Calculated properties

Ni3Li in I4/mmm | PBEsol | ρ: 7.321 g/cc | ⟨d_NN⟩: 2.434 angstrom | unit cell dimension a: 3.474 angstrom | lattice parameter c: 13.76 angstrom | average of the 12 shortest interatomic distances from the Li site: 2.449 angstrom
Ca6SnSiO2 in P4/mmm, P4/mmm order with 67% unlike pairs | HSE06 | ρ: 3.209 g/cc | ⟨d_NN⟩: 2.579 angstrom
LiZnAs in P63mc | PBEsol | ρ: 4.989 g/cc | ⟨d_NN⟩: 2.557 angstrom | unit cell dimension a: 4.123 angstrom | lattice parameter c: 6.659 angstrom | average of the 6 shortest interatomic distances from the Li site: 2.704 angstrom; vs expt.: LiZnAs (zincblende, F-43m): density 4.58 g/cm³
Mn2In3 in P4/m, tetragonal | r²SCAN (remark: not the ground state) | ρ: 7.433 g/cc | ⟨d_NN⟩: 2.996 angstrom | unit cell dimension a: 6.910 angstrom | lattice parameter c: 4.251 angstrom | average of the 12 shortest interatomic distances from the Mn site: 3.054 angstrom
CoPt3Pd4 in C2/m, monoclinic | r²SCAN | ρ: 15.09 g/cc | ⟨d_NN⟩: 2.701 angstrom | unit cell dimension a: 18.09 angstrom | cell length b: 2.756 angstrom | lattice parameter c: 4.739 angstrom | β (conventional cell): 94.79 degrees
Sc2AuAl3 in P3m1, trigonal | PBEsol | ρ: 5.659 g/cc | ⟨d_NN⟩: 2.705 angstrom | unit cell dimension a: 4.458 angstrom | lattice parameter c: 6.270 angstrom | mean first-shell distance ⟨R⟩ for the Al site: 2.854 angstrom
Mg2HgZnS4 in R3m, rhombohedral, ordering with R3m symmetry, 10% of pairs unlike | HSE06 | ρ: 4.038 g/cc | ⟨d_NN⟩: 2.433 angstrom | unit cell dimension a: 4.001 angstrom | lattice parameter c: 78.83 angstrom
Cu5Sn in C2/m | r²SCAN | ρ: 9.159 g/cc | ⟨d_NN⟩: 2.598 angstrom | unit cell dimension a: 4.589 angstrom | cell length b: 8.006 angstrom | lattice parameter c: 4.555 angstrom | β (conventional cell): 108.9 degrees
Sc3VFe4 in R-3m, rhombohedral | r²SCAN (remark: doubtful) | ρ: 5.382 g/cc | ⟨d_NN⟩: 2.579 angstrom | unit cell dimension a: 4.516 angstrom | lattice parameter c: 21.44 angstrom | average of the 14 shortest interatomic distances from the Fe site: 2.926 angstrom
SrReF6 in R-3m, rhombohedral | HSE06 | ρ: 5.806 g/cc | ⟨d_NN⟩: 2.044 angstrom | unit cell dimension a: 7.283 angstrom | lattice parameter c: 7.243 angstrom | average of the 12 shortest interatomic distances from the Sr site: 2.759 angstrom
Cd3Be5Se4Te4 in R3m | r²SCAN | ρ: 5.185 g/cc | ⟨d_NN⟩: 2.419 angstrom | unit cell dimension a: 4.047 angstrom | lattice parameter c: 81.87 angstrom | average of the 4 shortest interatomic distances from the Be site: 2.418 angstrom
La3Fe2N6 in I4/mmm, tetragonal | r²SCAN | ρ: 6.823 g/cc | ⟨d_NN⟩: 2.071 angstrom | unit cell dimension a: 3.868 angstrom | lattice parameter c: 19.92 angstrom | average of the 5 shortest interatomic distances from the Fe site: 1.931 angstrom
C10H4F2O2Se in Pnma, orthorhombic | HSE06+D3 | ρ: 2.026 g/cc | ⟨d_NN⟩: 1.265 angstrom | unit cell dimension a: 20.19 angstrom | cell length b: 11.41 angstrom | lattice parameter c: 3.886 angstrom | average of the 2 shortest interatomic distances from the Se site: 1.850 angstrom
Pb2MgS3 in I4/mmm, tetragonal | r²SCAN | ρ: 6.084 g/cc | ⟨d_NN⟩: 2.630 angstrom | unit cell dimension a: 4.114 angstrom | lattice parameter c: 17.25 angstrom | average of the 6 shortest interatomic distances from the Mg site: 2.773 angstrom
C7H8N4O in P21 | r²SCAN+D3(BJ) | ρ: 1.487 g/cc | ⟨d_NN⟩: 1.161 angstrom | cell length b: 5.075 angstrom | lattice parameter c: 17.09 angstrom | mean first-shell distance ⟨R⟩ for the O site: 1.240 angstrom
SnCu3O4 in Pc | PBEsol | ρ: 6.396 g/cc | ⟨d_NN⟩: 1.943 angstrom | unit cell dimension a: 5.495 angstrom | cell length b: 6.345 angstrom | lattice parameter c: 5.907 angstrom | β (conventional cell): 109.7 degrees